Computed values

[binary-encounter-Bethe (BEB) theory on G0W0 levels//ωB97X-D3(BJ)] gaseous SiH2(OSiMe3), name: dihydrido(trimethylsiloxo)silicon (remark: not checked against measurements): incident electron energy at maximum ionization cross section = 70 eV
[HISS] O interstitial near the amorphous SiO₂/amorphous InGaZnO₄ interface, 5.7 Å into the amorphous InGaZnO4 from interface 1, bonded to 1 In + 1 O + 1 Zn at charge +2, bonded to 2 Ga + 1 In + 1 Zn at charge -2, Fermi level at the VBM of amorphous InGaZnO4, against O2 molecules (remark: one site in one model; its depth differs with its charge; not checked against measurements): formation energy (q = +1) = -0.30 eV
[ωB97X-D3(BJ)] gaseous ScCp2(SiH3)⁻, doublet, anion of: bis(cyclopentadienyl)(silyl)scandium: shortest distance from the central scandium atom to a ligand carbon atom = 2.455 Å, longest Sc–C distance from the central atom to a ligand = 2.530 Å, Sc–Si distance = 2.805 Å, ∠(Cp_cent–Sc–Cp_cent) = 138 deg, smallest Cp(centroid)–Sc–Si angle = 110 deg, largest Cg–Sc–Si angle (Cg = Cp ring centroid) = 112 deg
[DFT (PBEsol)] hydroxylated m-HfO₂(001) with 7.6 bridging OH/nm², band of the skeletal bend at Hf bonded to six O (mixed with the Mo-O stretch of O bonded to two Hf and Mo; skeletal bend at Mo bonded to Cl and five O; one mode per cell) at the reacting site before the step O-H* + O-MoO2Cl* → (O)2MoO2* + HCl (earlier: MoO2Cl2 binds at O-H and loses Cl as HCl), computational cell 1.1 nm² in area (remark: not checked against measurements; less sure, as it couples to atoms that were held): out-of-plane IR intensity per cell = 18 km/mol
[DFT (PBEsol)] polar orthorhombic (Pca21) ZrO2, clamped to the polar phase's (101) plane at +3% biaxial strain, in its own lowest orientation (remark: not checked against measurements): shortest edge length of the pseudo-cubic unit cell = 5.079 Å, intermediate pseudo-cubic cell parameter = 5.202 Å, largest of the three pseudocubic cell lengths = 5.277 Å
[r2SCAN meta-GGA] RuSi [Pm3̄m, cubic], under [211] uniaxial tensile stress: strain perpendicular to both the pulling direction and [011̄] at 1% axial extension = -0.4 %, strain perpendicular to both the pulling direction and [011̄] at 2.5% axial extension = -1.0 %, strain perpendicular to both the pulling direction and [011̄] at 5% axial extension = -1.7 %
[DFT (PBEsol)] α-cristobalite SiO2(101) with 4.9 single silanols per nm², band of the O-H stretch of OH bonded to Hf (the highest in wavenumber of 3 such; one mode per cell) at the reacting site after the step O-Hf(NEtMe)(OH)2* + H2O → O-Hf(OH)3* + HNEtMe (earlier: Hf(NEtMe)4 binds at O-H and loses NEtMe as HNEtMe, then H2O replaces the grafted group's NEtMe with OH, releasing HNEtMe (twice)), 1.6 nm² cell (remark: the product may have lower forms): mean length of the bonds involved in the stretch = 0.964 Å
[r2SCAN meta-GGA] Ga-Zn-O in the amorphous phase (Ga:Zn at. ratio 5:1), O atom (bonded to 2 Ga and 2 Zn at 1.91 to 2.12 Å), non-defective cell, melt-quench realization 4 (remark: such values missed their lab check; a learned potential made the glass): ¹⁷O NMR quadrupolar coupling parameter C_Q = -2.32 MHz, EFG tensor asymmetry = 0.62